Simulation summary

| Formula | Case | Theory | Remark | Core-level Cu 2p3/2 binding energy (from the Fermi level, calibrated to one measured line) [eV] | Core-level Cu 2p3/2 binding-energy shift (relative to the substrate's own line) [eV] |
|---|---|---|---|---|---|
| clean (111) surface of copper | surface Cu atom (bonded to 9 Cu, and to O of the adsorbate; 0.1 Å above the adsorbate-free surface's top heavy atom; one of 3 alike) beside the adsorbed product of the step MoO2Cl2 → MoOCl2* + O*, coverage 1.14 per nm² | RPBE ΔSCF on r2SCAN+rVV10 geometries | its lab check passed, but had no case like this; not fully relaxed in its magnetic state; the product may have lower forms | 932.40 | -0.41 |